Simulation summary

CsCeCdSe3 (space group Cmcm)
functional: PBEsol
calculated band gap Eg: 0.0 eV
measured: band gap = 2.4 eV (orthorhombic)